Simulation summary

Formula & Symmetry & Case & Theory & Remark & Result \\
\hline
PuTl$_3$ & Pm$\bar{3}$m, cubic & ε$_{biax}$ = +4.5% in the (111) plane, all other strains zero & PBEsol & - & density of states within about 0.4 eV of the Fermi level 1.972 states/eV per atom; mean in-plane stress, positive in tension 4.510 GPa \\
Ti2Co5NiAl4 & I4/mmm & +1.5% uniaxial strain along [001] & HISS & doubtful: the cells may differ in a second way, such as a distortion that only some of them made, so their differences needn't come from the stated change & density of states within about 0.4 eV of the Fermi level 0.341 states/eV per atom; energy relative to the unstrained cell -10.17 meV/atom; uniaxial stress, positive in tension -4.024 GPa \\
Sc$_6$AsP$_2$Sb$_3$ & C2/m, monoclinic & -1% (010) biaxial strain & HSE06 & - & density of states within about 0.4 eV of the Fermi level 0.142 states/eV per atom; energy relative to the unstrained cell 2.314 meV/atom; mean in-plane stress, positive in tension -1.701 GPa \\
Sc$_4$AsTeSe$_3$ & P1, triclinic & P1-ordered & PBEsol & - & density of states within about 0.4 eV of the Fermi level 0.315 states/eV per atom; energy relative to the Cm order -5.845 meV/atom \\